Computed values

otherwise H-terminated Si(110), band of the Ge-H stretch of GeH3 bonded to Si (mixed with the Si-H stretch of SiH bonded to three Si; one mode per cell) at the reacting site before the step GeH3* → GeH* + H2(g) (at two bonded surface atoms (Si-GeH3 and Si-H)), supercell cross-section 1.3 nm² by DFT (PBEsol) (remark: not checked against measurements; rough, from few k-points) → IR intensity per cell summed over both in-plane directions 55 km/mol
amorphous SiO2 with 4.1 OH per nm², band of the rock of CH3 bonded to N (the 2nd highest in wavenumber of 3 such; 3 modes per cell) at the reacting site before the step O-H* + O-Hf(C5H5)(NMe2)2* → (O)2Hf(C5H5)(NMe2)* + HNMe2 (earlier: HfCp(NMe2)3 binds at O-H and loses NMe2 as HNMe2), 1.5 nm² cell by rev-vdW-DF2 (remark: not checked against measurements; one small patch, and a learned potential made the glass) → out-of-plane IR intensity per cell 14 km/mol